When Zr5Ge3P in P6_3/mcm, No. 193 is calculated with DFT-r2SCAN (remark: metallic, and in good metals electrons carry most of the heat), the bulk over shear modulus is 1.50, the longitudinal sound speed is 6.01 km/s, the transverse sound speed is 3.57 km/s, the mean sound speed is 3.96 km/s, the Debye temperature is 443 K and the minimum lattice thermal conductivity is 1.0 W/(m K). We ran DFT-r2SCAN on Al8MoSc3 in R3m, No. 160 (remark: metallic, and in good metals electrons carry most of the heat) and found that its bulk over shear modulus is 1.23, its longitudinal sound speed is 7.92 km/s, its transverse sound speed is 4.94 km/s, its mean sound speed is 5.45 km/s, its Debye temperature is 631 K and its minimum lattice thermal conductivity is 1.5 W/(m K). We ran r2SCAN+rVV10 on ZrTeSe4 in P2/m, No. 10 and found that its bulk over shear modulus is 1.55, its longitudinal sound speed is 3.28 km/s, its transverse sound speed is 1.93 km/s, its mean sound speed is 2.14 km/s, its Debye temperature is 212 K and its minimum lattice thermal conductivity is 0.44 W/(m K). We ran r2SCAN+rVV10 on Ga5AgBa7Se15 in P31c, No. 159 and found that its bulk over shear modulus is 2.28, its longitudinal sound speed is 3.20 km/s, its transverse sound speed is 1.68 km/s, its mean sound speed is 1.88 km/s, its Debye temperature is 183 K and its minimum lattice thermal conductivity is 0.39 W/(m K).